cubic RhSbTe (P213) was studied in r2SCAN, where its bulk elastic modulus equals 113 GPa.
Within r2SCAN, AuIrO4 (P2/m) is found to have an atomic volume of 12.9 Å³ per atom.
orthorhombic CMnV (111) (P21212) was studied in r2SCAN, where its surface formation energy equals 2.32 J m⁻².
Within r2SCAN, YFeInGaN4 (Pmn21) is found to have a magnetic moment of 0.00 Bohr magnetons per atom.
monoclinic MnO5RhZr (P21/c) was studied in r2SCAN+U, where its computed band gap equals 0.46 eV.
rhombohedral GaMn3RuV3 (R-3m) was studied in r2SCAN, where its atomic volume equals 13.5 Å³ per atom.
rhombohedral ordered Ta0.5Nb0.5C (R-3m) was studied in r2SCAN, at 300 K with vibrations, where its mean atomic volume at T = 300 K (r²SCAN, lattice vibrations included) equals 11.28 Å³ per atom.
rhombohedral RuSi3W2 (R-3m) was studied in r2SCAN, where its ρ equals 11.61 g/cm3, its energy above the convex hull of competing phases equals 240 meV per atom, its cohesive energy per atom equals 6.18 eV/atom and its electronic DOS g(EF) equals 0.38 per eV per atom.
monoclinic AlInO5Sr2 (P21/c) was studied in r2SCAN, where its atomic volume equals 14.2 Å³ per atom.
tetragonal Cs2GaH4MnO8 (I-4) was studied in HSE06, where its computed band gap equals 2.52 eV.
SiB2O5 (Pbam) was studied in r2SCAN, where its formation energy per atom equals -2.58 eV/atom.
hexagonal C2GaMn2Nb (P63/mmc) (j: 0.0, double counting: fixed, bands: r2scan, kelvin: 600) was studied in r2SCAN+DMFT at 600 K with J = 0 eV and a fixed double counting, where its magnetic-ion contribution to the states at the poorer edge of the DMFT gap (0 if there is no gap or a wide band sets it) equals 0.00 %.